Computed values

Calculations on the (100) face of V-Ni-Ga compound V<sub>4</sub>NiGa in Cmmm (film thickness 7.8 Å) with HSE yield a vacuum work function of 4.44 eV. Calculations on a (0001) slab of Ni-Sn compound Ni<sub>2</sub>Sn<sub>3</sub> (thickness of about 11 Å, with substitution of the outermost Ni by Au) with HSE yield a vacuum work function of 4.21 eV. With HISS, we obtain for a (100) slab of Co-Pt-Pd compound Co<sub>3</sub>PtPd<sub>2</sub> (about 11 Å thick, orientation given in the ordered crystal's axes, with nickel in place of the outermost palladium) a vacuum work function of 3.94 eV. Calculations on the (11-20) face of SrPdAs (strontium palladium arsenide) in P6<sub>3</sub>/mmc (film thickness 8.5 Å) with r²SCAN yield a vacuum work function of 3.74 eV. With MS0, we obtain for the (100) face of Nb-Rh-Ni compound NbRhNi in Amm2 (film thickness 9.6 Å) a vacuum work function of 4.42 eV. Calculations on the (10-10) surface of Zr3IrGa5 in P-62m (23.0 Å film) with GGA-PBEsol yield a vacuum work function of 3.62 eV. Calculations on the (100) face of Co-Pt compound CoPt<sub>8</sub> in I4/mmm (film thickness 12.4 Å) with GGA-PBEsol yield a vacuum work function of 5.33 eV. With HSE, we obtain for the (110) face of Co-Pd-Ni compound Co<sub>2</sub>Pd<sub>2</sub>Ni in I4mm (film thickness 3.7 Å) a vacuum work function of 4.53 eV. Calculations on a (11-20) film of ScVB4 (about 8 Å thick, with Y for the outermost Sc) with r²SCAN yield a vacuum work function of 3.76 eV. Calculations on the (10-10) face of Cr-Al compound Cr<sub>2</sub>Al in P-3m1 (film thickness 7.0 Å) with HSE yield a vacuum work function of 3.84 eV. With GGA-PBEsol, we obtain for the (100) face of RuB<sub>2</sub> (ruthenium boride) in Pmmn (film thickness 4.3 Å) a vacuum work function of 5.02 eV. With GGA-PBEsol, we obtain for the V<sub>S</sub><sup>0</sup> defect (next to 3 Mo) in a sheet of Ta<sub>2</sub>WMo<sub>2</sub>S<sub>10</sub> (tantalum tungsten molybdenum sulfide) (supercell size: 30 atoms) (remark: doubtful) a vacuum work function of 5.74 eV.